Simulation summary

| Formula | Symmetry | Method | Splitting between the top valence band and the next same-spin band [eV] |
|---|---|---|---|
| Cs2Y2NpS6 | C2/m, monoclinic | r2SCAN+rVV10 | 0.00 |
| Cs2KPuO5 | Immm | r2SCAN | 0.06 |